Calculated properties

formula, case, method, remark, result
adsorbate-free Cu(110), "etch step HCl(g) → Cl (on 2 Cu) + H (on 3 Cu) (HCl breaking its H-Cl bond), surface unit cell of 1.08 nm²", rev-vdW-DF2//r2SCAN+rVV10, not checked against measurements, adsorption energy before reaction (negative if bound) -0.29 eV; E(product) − E(separated reactants) -1.48 eV
"Si(001) 2×1 surface, H-terminated away from the reaction site, with one C atom immediately beneath the site", "reaction Ge2H6(g) → GeH3* + GeH3* (dissociative adsorption) at the two atoms of one dimer (bare Si and bare Si), surface cell area 2.36 nm²", RPBE//r2SCAN+rVV10, not checked against measurements, adsorption energy before reaction (negative if bound) 0.05 eV; energy of the product relative to the separated reactants -1.75 eV
"silanol-terminated SiO₂(101) in the α-cristobalite structure, αOH = 4.9 OH/nm² (single silanols only)", "reaction O-SiMe3* + AlCl3 → O-AlCl2* + SiMe3Cl (inhibitor's displacement; following O-H* + SiMe3(NMe2) → O-SiMe3* + HNMe2; the grafted Si is bonded to one O of the surface), surface cell area 1.63 nm²", rev-vdW-DF2//r2SCAN+rVV10, not checked against measurements, "adsorption energy before reaction (negative if bound) -1.45 eV; energy of reaction from isolated reactants to isolated products, at the best site identified -0.85 eV"
"F/NH-terminated a-Si₃N₄ (4.3 F/nm², 4.3 NH/nm²)", "etch step (*N)2SiF2 + CF4(g) → (*N)SiF3 + *N(CF3) (CF4 breaking the Si-N back bond; once the site has reacted with 1 HF), Si center, neighbors before reaction F (1.58 Å), F (1.58 Å), N (1.72 Å) and N (1.74 Å), scission of the 1.72 Å bond, 1.16 nm² cell", RPBE//r2SCAN+rVV10, "not checked against measurements; one patch of a glass that a learned potential made; one site of one small amorphous model; the surface is metastable, as it has a lower form", reactant adsorption energy (negative if bound) 0.15 eV
H-covered Si(111), "reaction AsH3(g) + H* → AsH2* + H2(g) (exchange with a surface group; the two bonds swap partners) at a surface Si atom, 1.15 nm² cell", HSE06-D3(BJ)//r2SCAN+rVV10 with a ωB97M-V cluster correction, not checked against measurements, reactant adsorption energy (negative if bound) -0.20 eV; reaction energy from separated reactants to separated products -0.44 eV; E(adsorbed products before desorption) − E(separated reactants) -0.50 eV; gaseous product desorption energy 0.05 eV
clean Si₀.₂₅Ge₀.₇₅(001)-(2×1) strained to Si (−3.0%), "reaction SiH4(g) → SiH3* + H* (dissociative adsorption) at the two atoms of one dimer (bare Si and bare Si), surface cell area 2.36 nm²", r2SCAN+rVV10, not checked against measurements; one random arrangement of the alloy, adsorption energy before reaction (negative if bound) -0.36 eV; energy of the product relative to the separated reactants -2.19 eV
Si(001) surface with a 2×1 surface unit cell and H termination, "reaction Si3H8(g) + H* → SiH3* + Si2H6(g) (exchange with a surface group; the molecule's Si atom gives one of its own H atoms to the leaving group, and takes the surface's) at a surface Ge atom next to Ge, surface cell area 2.36 nm²", r2SCAN+rVV10, not checked against measurements, "adsorption energy before reaction (negative if bound) -0.43 eV; reaction energy from separated reactants to separated products -0.35 eV; energy of reaction from isolated reactants to adsorbed products, before any product desorbs -0.59 eV; product desorption energy 0.24 eV"
2×2 Ga adatom structure of clean GaN(0001), "reaction N2H4(g) → NH2* + NH2* (dissociative adsorption; NH2 goes to the Ga rest atom and NH2 to the Ga adatom) at an adatom and the nearest rest atom (bare Ga and bare Ga), surface cell area 1.05 nm²", rev-vdW-DF2//r2SCAN+rVV10, not checked against measurements, adsorption energy before reaction (negative if bound) -1.64 eV; energy of the product relative to the separated reactants -3.48 eV
biaxially strained (+1.5%) clean Ge(001)-(2×1), "reaction Ge2H6(g) → GeH3* + GeH3* (dissociative adsorption; the two halves go to the two atoms of one dimer) at whichever two nearby dimer atoms give the lowest path (bare Ge and bare Ge), surface cell area 2.64 nm²", RPBE//r2SCAN+rVV10, not checked against measurements, adsorption energy before reaction (negative if bound) 0.20 eV; energy of the product relative to the separated reactants -1.07 eV
"hydroxylated m-HfO₂(1̄11) (2.3 terminal OH nm⁻², 2.3 bridging OH nm⁻²)", "reaction O-Hf(MeCp)2(OMe)* + H2O → O-Hf(MeCp)2(OH)* + MeOH (co-reactant's ligand exchange; following O-H* + Hf(MeCp)2Me(OMe) → O-Hf(MeCp)2(OMe)* + CH4; the grafted Hf is bonded to one O of the surface), surface cell area 1.31 nm²", r2SCAN+rVV10, not checked against measurements, "adsorption energy before reaction (negative if bound) -1.28 eV; reaction energy from separated reactants to separated products 0.02 eV; energy of reaction from isolated reactants to isolated products, at the best site identified -0.18 eV; energy of reaction from isolated reactants to adsorbed products, before any product desorbs -0.58 eV; product desorption energy 0.59 eV"
2×1-reconstructed clean Si(001), "reaction GeH4(g) → GeH3* + H* (dissociative adsorption; GeH3 goes to the P atom and H to the Si atom) at the two atoms of one dimer (bare Si and bare P), surface cell area 2.36 nm²", r2SCAN+rVV10, not checked against measurements, adsorption energy before reaction (negative if bound) -0.16 eV; energy of the product relative to the separated reactants -1.60 eV
amorphous Al₂O₃ with an areal OH density of 7.2 groups/nm², "reaction O-H* + SiMe3(NMe2) → O-SiMe3* + HNMe2 (first ligand exchange), surface cell area 1.11 nm²", ωB97M-V//r2SCAN+rVV10, not checked against measurements; one patch of a glass that a learned potential made, "adsorption energy before reaction (negative if bound) -1.30 eV; reaction energy from separated reactants to separated products -1.07 eV; energy of reaction from isolated reactants to isolated products, at the best site identified -1.11 eV; energy of reaction from isolated reactants to adsorbed products, before any product desorbs -1.70 eV; product desorption energy 0.64 eV"